Calculated properties

Formula & Case & Theory & Remark & Initial-state O 1s binding-energy shift (relative to its element's mean in the defect-free film) [eV] & Initial-state O 1s binding-energy shift (relative to the same atom without the defect) [eV] \\
\hline
amorphous InGaZnO4 & O atom (of a hydroxyl; neighbours Ga at 1.95 Å (which has 4 O), Ga at 1.95 Å (5 O); H at 0.976 Å; 0.98 Å from the defect) at interstitial H (charge -1; as a hydroxyl; nearest metals Ga at 2.4 Å, Ga at 2.5 Å, Zn at 2.8 Å, Ga at 2.9 Å and Ga at 3.1 Å) & DFT (r2SCAN) & not checked against measurements; a learned potential made the glass; metals trap two of the electrons, and in HSE06 such forms are almost never as stable as charge +1; without the cell's charged background, about 0.2 eV higher per unit of positive charge; with the core hole its sign may differ & 1.37 & 1.65 \\
amorphous oxide with a metal composition of In:Ga:Zn = 5:1:3 & O atom (bonded to 2 In and 1 Ga; 2.68 Å from the defect) at an O vacancy holding one H (charge +1; as H on metal; the missing O was bonded to 3 In and 1 Ga; nearest metals Ga at 1.8 Å, In at 2.2 Å, In at 2.3 Å, In at 2.3 Å and In at 3.4 Å) & DFT (r2SCAN) & not checked against measurements; a learned potential made the glass; without the cell's charged background, about 0.2 eV higher per unit of positive charge; with the core hole its sign may differ & -0.33 & -0.04 \\
amorphous oxide with a metal composition of In:Ga:Zn = 4:1:1 & O atom (bonded to 2 In, 1 Ga and 1 Zn; 2.83 Å from the defect) at interstitial H (charge -1; as a hydroxyl; nearest metals Zn at 2.3 Å, In at 2.5 Å, In at 2.6 Å, In at 2.6 Å and In at 2.8 Å) & DFT (r2SCAN) & not checked against measurements; a learned potential made the glass; it may ionize in a larger cell; metals trap two of the electrons, and in HSE06 such forms are almost never as stable as charge +1; without the cell's charged background, about 0.2 eV higher per unit of positive charge; with the core hole its sign may differ & -0.06 & -0.20 \\
amorphous oxide with a metal composition of In:Ga:Zn = 1:3:6 & O atom (bonded to 1 Ga and 2 Zn; to 2 Ga and 2 Zn without the defect; 3.11 Å from the defect) at interstitial H (charge -1; as a hydroxyl; nearest metals Ga at 2.4 Å, Zn at 2.5 Å, Zn at 2.6 Å, Zn at 2.7 Å and Ga at 2.9 Å) & DFT (r2SCAN) & not checked against measurements; a learned potential made the glass; metals trap two of the electrons, and in HSE06 such forms are almost never as stable as charge +1; includes a lasting rearrangement of the glass; without the cell's charged background, about 0.2 eV higher per unit of positive charge; with the core hole its sign may differ & -0.07 & -0.64 \\
a-InZnO (In:Zn = 1:2) & O atom (bonded to 1 In and 3 Zn; 2.77 Å from the defect) at an O vacancy holding one H (charge +1; as H on metal; the missing O was bonded to 2 In and 2 Zn; nearest metals Zn at 2.0 Å, Zn at 2.1 Å, In at 2.1 Å, In at 2.4 Å and Zn at 3.4 Å) & DFT (r2SCAN) & not checked against measurements; a learned potential made the glass; without the cell's charged background, about 0.2 eV higher per unit of positive charge; with the core hole its sign may differ & 0.05 & 0.27 \\
amorphous oxide with a metal composition of In:Ga:Zn = 3:1:1 & O atom (bonded to 2 In and 1 Ga; 3.76 Å from the defect) at interstitial H (charge +1; as a hydroxyl; nearest metals Zn at 2.4 Å, Zn at 2.4 Å, In at 2.6 Å, Zn at 2.8 Å and Zn at 2.9 Å) & DFT (r2SCAN) & not checked against measurements; a learned potential made the glass; without the cell's charged background, about 0.2 eV higher per unit of positive charge; with the core hole its sign may differ & -0.12 & 0.03 \\
a-InZnO (In:Zn = 1:5) & O atom (bonded to 1 In and 3 Zn; to 4 Zn without the defect; 3.87 Å from the defect) at interstitial H (charge -1; as a hydroxyl; nearest metals In at 2.3 Å, Zn at 2.4 Å, Zn at 2.5 Å, Zn at 2.5 Å and Zn at 2.6 Å) & DFT (r2SCAN) & not checked against measurements; a learned potential made the glass; metals trap two of the electrons, and in HSE06 such forms are almost never as stable as charge +1; without the cell's charged background, about 0.2 eV higher per unit of positive charge; with the core hole its sign may differ & 0.19 & 0.00 \\
amorphous In-Ga-Zn oxide (In:Ga:Zn = 3:1:2) & O atom (bonded to 2 In and 1 Zn; to 3 In and 1 Zn without the defect; 2.73 Å from the defect) at an O vacancy holding one H (charge -1; as H on metal; the missing O was bonded to 3 In; nearest metals In at 1.5 Å, In at 2.2 Å, Ga at 2.5 Å, In at 2.7 Å and In at 3.5 Å) & DFT (r2SCAN) & not checked against measurements; a learned potential made the glass; it may ionize in a larger cell; metals trap two of the electrons, and in HSE06 such forms are almost never as stable as charge +1; includes a lasting rearrangement of the glass; without the cell's charged background, about 0.2 eV higher per unit of positive charge; with the core hole its sign may differ & -0.29 & -0.02 \\
a-InGaO (In:Ga = 1:5) & O atom (bonded to 3 Ga; 3.79 Å from the defect) at interstitial H (charge +1; as a hydroxyl; nearest metals Ga at 2.4 Å, Ga at 2.5 Å, In at 2.5 Å, Ga at 2.8 Å and Ga at 2.9 Å) & DFT (r2SCAN) & not checked against measurements; a learned potential made the glass; without the cell's charged background, about 0.2 eV higher per unit of positive charge; with the core hole its sign may differ & 0.38 & 0.17 \\
amorphous oxide with a metal composition of In:Ga:Zn = 2:1:1 & O atom (bonded to 3 In and 1 Ga; 3.62 Å from the defect) at an O vacancy (charge +2; the missing O was bonded to 2 In and 2 Zn; nearest metals Zn at 2.2 Å, Zn at 2.4 Å, In at 2.5 Å, In at 2.7 Å and Ga at 2.9 Å) & DFT (r2SCAN) & not checked against measurements; a learned potential made the glass; includes a lasting rearrangement of the glass; without the cell's charged background, about 0.2 eV higher per unit of positive charge; with the core hole its sign may differ & 0.38 & -0.02 \\
amorphous In-Ga-Zn oxide (In:Ga:Zn = 4:2:3) & O atom (bonded to 2 In and 1 Ga; 3.18 Å from the defect) at interstitial H (charge +1; as a hydroxyl; nearest metals In at 2.7 Å, Ga at 2.7 Å, In at 2.8 Å, In at 2.8 Å and Ga at 3.2 Å) & DFT (r2SCAN) & not checked against measurements; a learned potential made the glass; without the cell's charged background, about 0.2 eV higher per unit of positive charge; with the core hole its sign may differ & 0.21 & 0.05 \\
amorphous oxide with a metal composition of In:Ga:Zn = 2:3:1 & O atom (bonded to 1 In, 1 Ga and 1 Zn; 2.84 Å from the defect) at an O vacancy (charge 0; the missing O was bonded to 1 In and 2 Ga; nearest metals Ga at 1.4 Å, Ga at 1.7 Å, In at 2.3 Å, Ga at 3.5 Å and Zn at 3.6 Å) & DFT (r2SCAN) & not checked against measurements; a learned potential made the glass; with the core hole its sign may differ & -0.49 & -0.11 \\
amorphous oxide with a metal composition of In:Ga:Zn = 1:1:2 & O atom (bonded to 2 In and 2 Zn; 2.94 Å from the defect) at interstitial H (charge -1; as H on metal; nearest metals Ga at 1.6 Å, Zn at 1.9 Å, Zn at 2.3 Å, In at 3.0 Å and Zn at 3.2 Å) & DFT (r2SCAN) & not checked against measurements; a learned potential made the glass; usually not the lowest form at this charge; includes a lasting rearrangement of the glass; without the cell's charged background, about 0.2 eV higher per unit of positive charge; with the core hole its sign may differ & 0.21 & 0.14 \\
amorphous oxide with a metal composition of In:Ga:Zn = 1:1:4 & O atom (bonded to 4 Zn; to 1 In and 3 Zn without the defect; 2.30 Å from the defect) at interstitial H (charge -1; as a hydroxyl; nearest metals Zn at 2.5 Å, Zn at 2.6 Å, In at 2.7 Å, In at 2.8 Å and Zn at 2.9 Å) & DFT (r2SCAN) & not checked against measurements; a learned potential made the glass; it may ionize in a larger cell; metals trap two of the electrons, and in HSE06 such forms are almost never as stable as charge +1; without the cell's charged background, about 0.2 eV higher per unit of positive charge; with the core hole its sign may differ & -0.58 & -0.69 \\